First-principles data

- pristine RuAl (110) facet, surface Ru atom (bonded to 6 Al and 4 Ru, and to Xe of the adsorbate; level with the adsorbate-free surface's top heavy atom) beside reacted XeF2 (split into Xe (on Ru), F (on Al) and F (on Al and Ru)), coverage 1.00 per nm²: r2SCAN+rVV10 (remark: other products may be lower) shortest bond length Ru-Al 2.51 Å, longest bond length Ru-Al 2.66 Å, shortest bond length Ru-Ru 2.79 Å, longest bond length Ru-Ru 3.25 Å, bond length Ru-Xe (to the adsorbate) 2.93 Å